{"formula": "AuCu3-type PrSn₃", "measured": "formation enthalpy -55.94 kcal/mol (AuCu3 type, 298 K, DTA)", "xc": "r2SCAN meta-GGA", "formation energy [eV/atom]": -0.49}
{"formula": "lutetium calcium oxyborate", "sg": "Cm", "xc": "r2SCAN meta-GGA", "elastic constant (C11) [GPa]": 189, "elastic constant (C12) [GPa]": 74.6, "elastic constant (C13) [GPa]": 84.9, "elastic constant (C22) [GPa]": 193, "elastic constant (C23) [GPa]": 72.4, "elastic constant (C33) [GPa]": 169}
{"formula": "CaIrIn₆", "sg": "P4/mmm", "xc": "r2SCAN meta-GGA", "remark": "metallic, and in good metals electrons carry most of the heat", "bulk over shear modulus": 2.69, "longitudinal sound speed [km/s]": 3.48, "transverse sound speed [km/s]": 1.74, "mean sound speed [km/s]": 1.95, "Debye temperature [K]": 198, "minimum lattice thermal conductivity [W/(m K)]": 0.45}
{"formula": "ZnSnO3", "sg": "R-3c", "xc": "r2SCAN meta-GGA", "electron mass (in the ab plane) [m_e]": 0.21, "electron mass (along c) [m_e]": 0.23}
{"formula": "Nb₄InC₂Bi", "sg": "P6̄m2", "xc": "r2SCAN meta-GGA", "wavelength (dip in reflectance) [nm]": 420, "reflectance (dip in reflectance) [%]": 49}
{"formula": "bismuth scandate", "sg": "P2₁/c", "xc": "r2SCAN meta-GGA", "electron density of states mass [m_e]": 1.0, "effective density of conduction states at 300 K [per cm³]": 2.6e+19, "distance to the next conduction band [eV]": 0.05, "hole mass [m_e]": 4.7, "hole density of states mass [m_e]": 9.6, "effective density of valence states at 300 K [per cm³]": 7.5e+20}
{"formula": "SrSn₂Bi", "sg": "P4/mmm", "xc": "r2SCAN+rVV10", "interband ε2 (3 eV)": 6.4, "interband ε2 (5 eV)": 4.9}
{"formula": "Cu₄TiS₄", "sg": "I4̄2m", "xc": "r2SCAN meta-GGA", "bulk over shear modulus": 2.10, "longitudinal sound speed [km/s]": 5.44, "transverse sound speed [km/s]": 2.93, "mean sound speed [km/s]": 3.27, "Debye temperature [K]": 378, "minimum lattice thermal conductivity [W/(m K)]": 0.94}
{"formula": "RbCeTe₂", "sg": "R3̄m", "xc": "r2SCAN+rVV10", "band centre from the valence band top (filled shells, Te 5s) [eV]": -10.36, "electrons per atom (filled shells, Te 5p)": 4.8, "band centre from the valence band top (filled shells, Te 5p) [eV]": -2.00}
{"formula": "Hf2ZrSnN", "sg": "Cmcm", "xc": "r2SCAN meta-GGA", "unscreened plasma energy of free electrons [eV]": 3.55, "least unscreened plasma energy over polarisations [eV]": 2.32, "lowest plasmon [eV]": 18.05, "sunlight absorbed by an opaque piece [%]": 46, "daylight through a 10 nm film [%]": 30, "width of hyperbolic range [eV]": 0.00}
{"formula": "C₁₅H₁₂Br₂O", "sg": "Cc", "xc": "HSE06 hybrid DFT", "calculated band gap [eV]": 3.86}
{"formula": "MgHf2Zn6", "sg": "P6/mmm", "xc": "r2SCAN meta-GGA", "formation energy [eV/atom]": -0.22}
{"formula": "Ta₃ReRu", "sg": "P4/mmm", "xc": "r2SCAN meta-GGA", "states at Fermi level with spin-orbit coupling [per eV per atom]": 0.56}
{"formula": "RbLi₂InBr₆", "sg": "R3̄", "xc": "r2SCAN+rVV10", "band centre from the valence band top (filled shells, Br 4p) [eV]": -1.12}
{"formula": "Tl₃La₃NpS₈", "sg": "R3̄m", "xc": "r2SCAN+rVV10", "mean Bader charge (Tl) [e]": 0.61, "mean Bader charge (La) [e]": 1.92, "mean Bader charge (Np) [e]": 2.04, "mean Bader charge (S) [e]": -1.20}
{"formula": "HfPdSn", "sg": "P6₃mc", "xc": "r2SCAN meta-GGA", "absorption of a small sphere in water (400 to 700 nm) [μm²/μm³]": 10, "absorption of a small sphere in water (700 to 1350 nm) [μm²/μm³]": 3.4}
{"formula": "SrFe2O(BO3)2", "sg": "R32", "xc": "r2SCAN+U", "density [g/cm³]": 3.03}
{"formula": "C₉H₁₀CuN₆O", "sg": "P1̄", "xc": "r2SCAN+rVV10", "electron mass (at 15° from [10−1]) [m_e]": 37}
{"formula": "Ba3PuZr2O9", "sg": "P-3m1", "xc": "r2SCAN meta-GGA", "electron mass (along c) [m_e]": 44}
{"formula": "Nb₄Pt₅Sn₅", "sg": "I4̄", "xc": "r2SCAN meta-GGA", "mean Bader basin volume (Nb) [Å³]": 15.1, "mean Bader basin volume (Pt) [Å³]": 26.1, "mean Bader basin volume (Sn) [Å³]": 22.2}
{"formula": "Rb₂LiMnBr₅", "sg": "Cmc2₁", "xc": "r2SCAN+U+rVV10 shifted to the HSE06 gap", "onset of direct absorption at 1 per μm [eV]": 4.92, "calculated onset above band gap [eV]": 0.31, "onset of direct absorption at 10 per μm [eV]": 5.67, "direct absorption at 589 nm [per μm]": 0.00, "efficiency of an ideal solar cell 0.5 μm thick by direct absorption [%]": 0.0}
{"formula": "C12H6O4S2", "sg": "P21/c", "xc": "r2SCAN+rVV10", "electrons per atom (filled shells, S 3p)": 3.7, "band centre from the valence band top (filled shells, S 3p) [eV]": -4.13}
{"formula": "CsRbPo5", "sg": "Cm", "xc": "r2SCAN+rVV10", "nearest neighbours (Po–Po) [Å]": 3.10, "nearest neighbours (Rb–Po) [Å]": 3.86, "nearest neighbours (Cs–Po) [Å]": 3.88}
{"formula": "Hf₄GeC₂Bi", "sg": "P6̄m2", "xc": "r2SCAN meta-GGA", "width of hyperbolic range [eV]": 0.00, "mean interband ε2 from 800 to 2500 nm": 30}
{"formula": "Sr₂V₃O₉", "sg": "P2₁/c", "xc": "r2SCAN+U shifted to the HSE06 gap", "refractive index at long wavelengths": 2.02, "electronic permittivity": 4.09, "refractive index at 589 nm": 2.08, "birefringence at long wavelengths": 0.036, "birefringence at 589 nm": 0.041, "Abbe number": 26}
{"formula": "BaCr₂O₄", "sg": "Pmmn", "xc": "r2SCAN+U", "gap slope with pressure [meV/GPa]": 13.5, "calculated gap slope with log volume [eV]": -1.73, "calculated least direct gap slope with log volume [eV]": -1.78, "log moment slope with log volume": 0.21, "hydrostatic bulk modulus [GPa]": 128}
{"formula": "C₇H₃NO₅W", "sg": "P2₁/c", "xc": "r2SCAN+rVV10", "energy above hull [meV/atom]": 441, "cohesive energy [eV/atom]": 5.68, "density [g/cm³]": 2.62, "formation energy with spin-orbit coupling [eV/atom]": -0.470}
{"formula": "Ba₃Y₄O₉", "sg": "R32", "xc": "r2SCAN meta-GGA", "shear modulus [GPa]": 50.4, "Young's modulus [GPa]": 131, "Poisson ratio": 0.30, "density [g/cm³]": 5.55, "hydrostatic bulk modulus [GPa]": 110, "universal anisotropy index": 0.37}
{"formula": "Sr₃Al", "sg": "Cmcm", "xc": "r2SCAN meta-GGA", "magnetisation [T]": 0.016, "spin polarisation at Fermi level [%]": -55}
{"formula": "BaZrSeS₂", "sg": "P4/mmm", "xc": "r2SCAN+rVV10", "volume [Å³/atom]": 26.4}
{"formula": "Th₃PaSe₄", "sg": "I4/mmm", "xc": "r2SCAN+rVV10", "electrons per atom (filled shells, Se 4p)": 4.1, "band centre from the Fermi level (filled shells, Se 4p) [eV]": -5.17}
{"formula": "LaAu₆In", "sg": "Pmm2", "xc": "r2SCAN meta-GGA", "resistivity times mean free path along worst axis [×10⁻¹⁶ Ω m²]": 20.4}